a-Ga2O3, Ga atom (bonded to 4 O; 2.46 Å from the defect) at interstitial H (charge +1; as a hydroxyl; nearest metals Ga at 2.4 Å, Ga at 2.5 Å, Ga at 2.5 Å, Ga at 2.6 Å and Ga at 3.0 Å)
functional: HSE06 on r2SCAN geometries
remark: such values missed their lab check; a learned potential made the glass
⁷¹Ga quadrupolar coupling constant C_Q: -7.8 MHz

(2×2)-O/Ru(0001), 0.25 ML in hcp hollow sites, band of the antisymmetric C-H stretch of CH3 bonded to three Ru (one mode per cell) at the reacting site after the step AlMe3 → AlMe2* + Me*, lateral cell size 1.0 nm²
functional: GGA-PBEsol
remark: such values missed their lab check in r2SCAN+rVV10; the product may have lower forms
harmonic vibrational wavenumber ν̃: 2948 cm^-1